r2SCAN run on ZnInNO (space group Pca21) finished: theoretical width of the largest electronic gap close to E_F = 0.515 eV, theoretical gap between the highest occupied and lowest unoccupied levels = 0.515 eV
evGW0@r2SCAN run on Bi3InO6 (space group R-3), oxygen-site sulfur (4-fold site), on 1 of 24 sublattice sites finished: theoretical width of the largest electronic gap close to E_F = 3.103 eV, theoretical gap between the highest occupied and lowest unoccupied levels = 3.103 eV
WC run on Pb3O4 (space group Pbam) finished: theoretical width of the largest electronic gap close to E_F = 1.018 eV, theoretical gap between the highest occupied and lowest unoccupied levels = 1.018 eV; vs measured: Pb3O4 (red lead, P42/mbc): band gap 2.14 eV
Hartree-Fock run on hexagonal Y2O3 (space group P-3m1), oxygen-site arsenic (4-fold site), doped with 11.1% arsenic (remark: doubtful) finished: theoretical width of the largest electronic gap close to E_F = 7.398 eV; vs measured: undoped Y2O3 (cubic, Ia-3): band gap 5.6 eV